Simulation summary

Calculations on Sb substituting for Se in a sheet of MoSSe (1 in 12) with DFT-r2SCAN (remark: doubtful) yield an ionization energy of 5.64 eV.